First-principles data

Formula; Space group; Case; Functional; Remark; Principal component of A(¹⁷⁷Hf) with the smallest absolute value [MHz]; Intermediate-magnitude principal value of the ¹⁷⁷Hf hyperfine tensor [MHz]; Hafnium-177 hyperfine interaction tensor eigenvalue farthest from zero [MHz]
ordered Hf₀.₅Zr₀.₅O₂; Pc, No. 7; F-La pair (F_O–La_Zr), polar orthorhombic phase, Hf and Zr in alternate (001) planes, charge +1, spin 1/2, on the O site with 2 Hf and 1 Zr at a mean 2.11 Å, about C1 symmetry, nucleus: Hf with 7 O at 2.01 to 2.33 Å, 2.09 Å from the atom with the most spin; DFT-HSE06; "a lower, rearranged state exists; the isotropic part lacks core polarization"; -23.1; -24.2; -26.7
monoclinic HfO2; P21/c; Ca on Hf's site next to Ta on Hf's site, charge -2, spin 1/2, about C1 symmetry, nucleus: Hf with 7 O at 2.06 to 2.25 Å, 3.43 Å from the atom with the most spin; DFT-HSE06; "hardly checked against measurements for such a metal; the isotropic part lacks core polarization"; 9.19; 9.42; 10.3
HfSiO₄; I4₁/amd, No. 141; Al-F pair (Al_Si–F_O), charge +1, spin 1/2, about C1 symmetry, nucleus: Hf with 8 O at 2.05 to 2.29 Å, 2.2 Å from the atom with the most spin; DFT-HSE06; the isotropic part lacks core polarization; -13.0; -13.4; -15.5